Computed values

HfZrO4 (Pc), W on Hf's site next to Y on Hf's site, polar orthorhombic phase, Hf and Zr in alternate (001) planes, charge -1, spin 1, about C1 symmetry, nucleus: Zr with 7 O at 2.04 to 2.31 Å, 3.43 Å from the atom with the most spin / r²SCAN on HSE06 geometries (remark: hardly checked against measurements for such a metal; the isotropic part lacks core polarization; in a test radical the isotropic part was over 25% off the all-electron value) / anisotropic component (A∥ − A_iso)/2 of the ⁹¹Zr hyperfine tensor -0.42 MHz
monoclinic ZrO2 (P21/c), Hf on Zr's site next to Y on Zr's site, charge +1, spin 1, about C1 symmetry, nucleus: Zr with 7 O at 2.09 to 2.18 Å, 2.18 Å from the atom with the most spin / DFT-HSE06 (remark: the isotropic part lacks core polarization) / anisotropic component (A∥ − A_iso)/2 of the ⁹¹Zr hyperfine tensor 0.22 MHz